First-principles data

According to HSE06 + a hydrogenic model with r²SCAN's band mass, a substitutional Y impurity at the Cd site in wurtzite CdS (P6_3mc) (remark: this method missed its lab check) has a (+/0) charge transition level above the VBM of 2.20 eV and a (+/0) charge transition level below the CBM of 0.03 eV.

At the r²SCAN on r²SCAN+rVV10 geometries level, 2H-MoSe2 (P63/mmc) with Re on 3.12% of the Mo sites (5.0×10²⁰ cm⁻³) (bulk layered crystal, periodic array of neutral dopants, at the undoped r2SCAN+rVV10 lattice, no spin-orbit coupling) (remark: not checked against measurements) shows a magnetic moment per dopant atom of 0.20 μ_B, a local magnetization on Re of 0.07 μ_B and a magnetization on the sites adjacent to Re of 0.01 μ_B.

At the harmonic transition-state theory on optB88-vdW//rev-vdW-DF2 level, the decomposition of surface-bound CH3C(C)(CH3)NH2 to surface-bound CH3C(C)(CH2)NH2 and hydrogen adatom on Co(0001) (remark: the same calculation in rev-vdW-DF2 missed its lab check on barriers; the barrier may be too low, as DFT didn't follow the whole path) shows a log10(k_f/s⁻¹) at 200 °C of 0.4, a log10(k_f/s⁻¹) at 300 °C of 2.5, a log10(k_f/s⁻¹) at 400 °C of 4.0 and a log10 of the reverse rate coefficient in s⁻¹ per surface site at 300 °C, for unit coverages of the reacting species of 5.6.

At the HSE06-D3//r²SCAN+rVV10 level, PhSH adsorbed on β-Si3N4(0001) with 6.0 F and 6.0 NH per nm² (coverage 0.67 per nm², intact) (remark: not checked against measurements) shows an E_ad (negative values indicate attraction to the surface) of -0.63 eV.

At the r²SCAN-D4//PBE0-D3(BJ) level, the gas-phase reaction Se(NMe2)2 + NH3 → Se(NH2)(NMe2) + HNMe2 (remark: not checked against measurements) shows a reaction enthalpy at 298 K of 16.4 kJ/mol.

At the RPBE//rev-vdW-DF2 level, scission of surface-bound CCCCC into surface-bound CCC and C2 on the Ni/Si termination of NiSi(111) (remark: the surface itself rearranges) shows a forward activation barrier from the adsorbed reactant of 1.39 eV.

According to LDA, P21/c monoclinic ZrO2 with 3.12% Gd and 3.12% Sc cation-site substitution and 1.56% compensating O-site vacancies (fully relaxed, single Zr30GdScO63 SQS) (remark: not checked against measurements) has a mean electronic dielectric constant of 5.23.

At the RPBE//rev-vdW-DF2 level, the decomposition of surface-bound CH3C to surface-bound CH2C and hydrogen adatom on Ru(0001) shows a forward activation barrier from the adsorbed reactant of 0.64 eV.

According to r²SCAN + T-matrix and Boltzmann transport, a substitutional Sb impurity at the Zn site in ZnInGaO4 (R3m) (ordered structure, charge state +1, phonon-carrier scattering neglected, defect concentration 1×10²⁰ cm⁻³, directionally averaged) (remark: this method missed its lab check on dopants that give free carriers; the defect's scattering is probably a little low; the real, disordered material conducts heat much less well) has a lattice thermal conductivity at 300 K with defect scattering from force-constant changes only of 12.9 W m-1 K-1.

According to ωB97M-V//ωB97X-D3(BJ), gaseous W(iPr)F4 (name: tetrafluoro(isopropyl)tungsten) (remark: not checked against measurements) has an adiabatic ionisation energy of 8.11 eV.

At the r²SCAN on r²SCAN+rVV10 geometries level, a C atom (bonded to 3 H and Si; one of 3 alike) of intact adsorbed SiHMe3 on bare Si(100), with buckled dimers (p(2×2)) (coverage 0.85 per nm²) shows an initial-state Bader charge of C (no core hole) of -0.85 e, an atoms-in-molecules (AIM) charge on C with the core vacancy present and its charge counted of -1.45 e, a Bader electrons gained by the adsorbate upon core-hole creation (overestimates the charge transfer) of 0.16 and a range of initial-state C 1s core-level shifts among like atoms (max − min) of 0.11 eV.

According to ωB97X-D3(BJ), the metathesis reaction BCl3 + SiH4 → BHCl2 + SiH3Cl in the gas phase has an interatomic distance R(B-H) of the newly created bond in the first product of 1.19 Å, a Mayer bond index for the B-H bond formed in the first product of 0.98, a Hirshfeld charge of B in the first product of 0.16 e, a length of the new silicon–chlorine bond in the second reaction product of 2.05 Å, a Si–Cl Mayer bond order in the second product (new bond) of 1.13 and a Si Hirshfeld charge (product 2) of 0.34 e.

According to PBE0-D3(BJ)/SMD//B3LYP-D4, the aqueous cleavage of the Si-O bond of Si(OH)2F-OSi(OH)3 (a cluster model of SiO2) by H2O2 (keeping its O-O bond) (3 further explicit waters, etchant at 1 mol/L, associative path) (remark: this method missed its lab check) has a G_rel of the reactant complex (RC) at 25 °C, with the infinitely separated reactants set to zero of 4.5 kJ/mol, a Gibbs free energy of the first transition state (Si-O bond formation and H transfer) relative to the separated reactants at 25 °C of 44.4 kJ/mol, a ΔG for forming the first intermediate, an adduct, from the separate reactants at 25 °C of 44.0 kJ/mol, a Gibbs energy ΔG of transition state 2 (transfer of hydrogen) relative to the infinitely separated reactants at 25 °C of 70.2 kJ/mol, a Gibbs free energy of the second intermediate (adduct) relative to the separated reactants at 25 °C of 72.6 kJ/mol and a Gibbs free energy of TS3 (Si-O bond cleavage) relative to the separated reactants at 25 °C of 77.8 kJ/mol.

According to B3LYP-D4/C-PCM, the second transition state in the aqueous cleavage of the Zr-O bond of Zr(OH)3-OZr(OH)3 (a cluster model of ZrO2) by H2SO4 (3 further explicit waters, etchant at 1 mol/L, its parts already together, a path on which the metal first binds the new group; at this point: H transfer) has a d(Zr–O) for the bond to the leaving group of 2.362 Å and an imaginary frequency (absolute value) of 614 cm⁻¹.

According to LAK with a full core hole on r²SCAN geometries, an O atom (neighbours Zn at 1.91 Å (which has 4 O), Zn at 1.91 Å (4 O), In at 2.04 Å (5 O)) in a-In–Ga–Zn–O with cation ratio In:Ga:Zn = 5:1:6 (no defects, quench #3, broadening = 1 eV, energy calibrated to expt. ZnO peak) (remark: such values missed their lab check; a learned potential made the glass) has an oxygen K-edge XAS onset (0.25 Mb cross-section threshold) of 531.50 eV, an E_centroid (O K-edge XAS, 528–548 eV) of 538.37 eV, an O K-edge NEXAFS peak position (1st of 2) of 533.7 eV and an O K-edge NEXAFS peak energy (2nd peak out of 2) of 544.5 eV.

At the r²SCAN+rVV10 level, a 90° ferroelectric domain wall lying in the (011) plane of Pca2_1 HfO2 in the head-to-tail configuration (a twin that exchanges b and c, by the operation (a,c,-b)) (remark: not checked against measurements) shows a calculated E_gap (of a single domain, on the supercell's k-mesh) of 5.0 eV, a calculated E_gap (with the walls, on the supercell's k-mesh) of 4.5 eV, an E_VBM − E_VBM(single domain) of 0.07 eV, a CBO relative to a single domain of -0.40 eV and a size of the potential step across the wall of 0.38 eV.

At the ωB97M-V/C-PCM//B3LYP-D4 level, the aqueous-phase reaction in which the HO2⁻ anion oxidizes the Si-H bond of a SiH(SiH3)2-H cluster used to model silicon (1 further explicit water, etchant at 1 mol/L, multistep oxidation) (remark: this method missed its lab check; probably too high, as this functional overestimates saddles with a long O-O bond; with so few waters the separated reactants lie too high, so the etchant seems too reactive) shows a G(TS2) − G(separated reactants) at 25 °C (TS2: H–O formation, Si–H and O–O cleavage) of 56.3 kJ/mol.

According to HSE06 (relaxed in HSE06), an O2 molecule at an interstitial site in amorphous InGaZnO with an In:Ga:Zn ratio of 1:2:1 (site: beside a void, form at q = 0: triplet O2, metal bonds: none on either O) (remark: a learned potential made the glass; not checked against measurements, and a related check on crystals missed; one site in one model) has a (0/2-) charge transition level below the CBM of 0.62 eV, a (0/-) charge transition level below the CBM of 0.81 eV and a (-/2-) charge transition level below the CBM of 0.43 eV.

At the r²SCAN+rVV10 level, one CH4 molecule in organosilicate glass (SiCOH) with one methyl group to each Si (modelled as Si22C22O33H66) (at one cell's bottleneck, centred 1.79 Å from the nearest atom of the undisturbed glass, closest contact H to O 2.25 Å, at the transition state) (remark: the glass is a bond-switching model; one of the path's saddles is unconfirmed, so the barrier may be too low; a lower path may be missing) shows a 7th highest harmonic frequency from the guest-only partial Hessian of 1330 cm⁻¹, a 8th highest harmonic frequency from the guest-only partial Hessian of 1320 cm⁻¹, a 9th highest harmonic frequency from the guest-only partial Hessian of 1310 cm⁻¹, a 10th highest harmonic frequency from the guest-only partial Hessian of 310 cm⁻¹, a 11th highest harmonic frequency from the guest-only partial Hessian of 260 cm⁻¹ and a 12th highest harmonic frequency from the guest-only partial Hessian of 230 cm⁻¹.

According to r²SCAN ΔSCF on r²SCAN+rVV10 geometries, a Pt atom (in C9H15Pt; bonded to 8 C) of the adsorbed product of the step Pt(MeCp)Me3 → C9H15Pt* + H* (Pt(MeCp)Me3 dissociates at a C-H bond of the ring's methyl) on Ir(111) slab with a p(2×2) array of O adatoms in threefold fcc positions (¼ monolayer) (coverage 0.98 × 10¹⁴ cm⁻²) (remark: its lab check passed, but had no case like this; its calibration, in a metal, may not carry over; the product may have lower forms; less sure for a transition metal in a compound) has a Pt 4f7/2 binding energy (referenced to the Fermi level, calibrated to one measured line) of 73.39 eV.

At the PBEsol on HSE06 geometries level, Al on Si's site next to a vacancy of O in alpha-quartz SiO2 (P3221) (charge 0, spin 1/2, about C1 symmetry, nucleus: Al with 3 O at 1.67 to 1.69 Å, part of the defect, 3.09 Å from the atom with the most spin) (remark: this charge is never the stable one) shows a ²⁷Al C_Q of 25.3 MHz and a N↑ − N↓ in the atom's Voronoi cell of 0.158 electrons.

At the RPBE level, a lone Pd adatom at an A-type step edge on the Pd(111) surface (remark: the same calculation in r2SCAN+rVV10 missed its lab check on metal adatoms; the slab's magnetism may be an artefact) shows an E_ads(step foot) relative to the gas-phase atom (negative = exothermic) of -2.845 eV.

According to a collision-limit estimate on PBE0-D3(BJ), the gas-phase reaction Co(mmp)3 → Co(mmp)2 + mmp (mmp: 1-methoxy-2-methyl-2-propoxo) (remark: not checked against measurements; a ground state's spin is unsure) has a log10(k∞,max/s⁻¹) at 200 °C of 1.0, a log10(k∞,max/s⁻¹) at 300 °C of 4.6 and a log10(k∞,max/s⁻¹) at 400 °C of 7.0.

According to rev-vdW-DF2//r²SCAN+rVV10, the reaction RuO4 → RuO3* + O* at a full inhibitor layer of butanoic acid (bound by nPrCOOH → C4H7O2* + ½ H2; 6.1 per nm²), less one molecule per cell, on bare Cu(111) surface (simulation cell cross-section 1.48 nm²) (remark: not checked against measurements; the inhibitors move aside, over an unknown barrier) has an E(adsorbed products) − E(separated reactants) of -1.66 eV.

At the PBE0-D3(BJ) level, the gas-phase reaction ZnH(OiPr) → Zn + iPrOH (remark: not checked against measurements) shows a Δ‡H at 298 K (one step) of 255.7 kJ/mol and an entropy change from reactants to transition state at 298 K and 1 bar, one step of 16 J/(mol K).

According to HSE06 ΔSCF, an O atom (bonded to 3 Al at 1.77 to 1.87 Å; 2.4 Å from the defect's centre; 5.3 Å into the amorphous Al2O3 from the interface) at an O vacancy (charge 0; 5.2 Å into the amorphous Al2O3 from the interface) in a stack of all-amorphous Al2O3-on-InGa3Zn2O8 stack (remark: atoms' shifts narrowly missed their lab check; one small model of the interface; includes this model's interface dipole) has an E_B − ⟨E_B⟩ for O 1s (average taken inside the amorphous InGa3Zn2O8 without the defect) of 0.05 eV.

According to DLPNO-CCSD(T)/CBS//B3LYP-D4 plus ωB97M-V/SMD solvation, H3O⁺-assisted hydrolysis of Si(OH)3–NHCH3 (a cluster mimicking SiCN) at the Si–N bond in water (3 additional explicit water molecules, 1 M etchant, associative mechanism) (remark: this method missed its lab check; the change with temperature is unreliable; ωB97M-V's Si-N barriers are far below those from measured etch rates) has a log10 of the Eyring rate constant per bond (s⁻¹) at 80 °C and 1 M etchant of 7.1 and a log10 of the Eyring rate constant per bond (s⁻¹) at 160 °C and 1 M etchant of 7.6.

At the r²SCAN level, interstitial oxygen in amorphous indium zinc oxide (In:Zn = 1:5) (at a site where it rests at charge 0 as a peroxide ion, with O bonded to In at 2.16 Å, In at 2.21 Å, and O bonded to Zn at 1.97 Å, Zn at 2.00 Å) (remark: a learned potential made the glass; not checked against measurements, and a related check on crystals missed; a single hole may be bound too weakly; one site in one model; a lower form of another sort isn't counted) shows an effective two-electron correlation energy (U_eff) of -0.25 eV.

At the HSE06 on r²SCAN geometries level, an O atom (bonded to 1 In and 3 Zn; 3.57 Å from the defect) at an O vacancy holding one H (charge +1; as H on metal; the missing O was bonded to 1 In and 3 Zn; nearest metals Zn at 1.9 Å, Zn at 2.0 Å, Zn at 2.2 Å, In at 2.4 Å and Zn at 3.0 Å) in amorphous In-Zn-O with In:Zn = 1:1 (remark: such values missed their lab check; a learned potential made the glass; the sign means little, as η is near 1) shows a ¹⁷O C_Q of -3.07 MHz.

At the r²SCAN level, an In atom (bonded to 5 O; to 6 O without the defect; 2.40 Å from the defect) at an O vacancy (charge +2; the missing O was bonded to 1 In, 1 Ga and 1 Zn; nearest metals In at 2.4 Å, Zn at 2.4 Å, Ga at 3.2 Å, Ga at 3.3 Å and In at 3.4 Å) in amorphous In-Ga-Zn oxide (In:Ga:Zn = 1:3:2) (remark: such values missed their lab check, which had only other elements; a learned potential made the glass; includes a lasting rearrangement of the glass) shows a quadrupole coupling constant C_Q of ¹¹⁵In of -151 MHz and a η_Q of 0.85.

According to LDA, vacancy-compensated Mg-doped Hf0.5Zr0.5O2 in the antipolar Pbca structure, 3.12% Mg on cation sites, 1.56% V_O on O sites (epitaxially strained to the (111) plane of the polar phase at +2% biaxial strain, in its own lowest-energy orientation, single Zr16Hf15MgO63 SQS) (remark: not checked against measurements) has a pseudocubic lattice parameter, shortest axis of 5.023 Å, an intermediate pseudocubic lattice parameter of 5.059 Å and a largest pseudocubic lattice parameter of 5.239 Å.

According to r²SCAN, Ta (Im-3m) (shear plane (112), shear direction [-1-11], remaining stresses zero) has a true shear stress τ at γ = 1.4% of 0.77 GPa, a true shear stress τ at γ = 3.5% of 1.98 GPa, a true shear stress τ at γ = 7% of 3.88 GPa, a true shear stress τ at γ = 10.5% of 5.27 GPa and a true shear stress τ at γ = 14% of 5.79 GPa.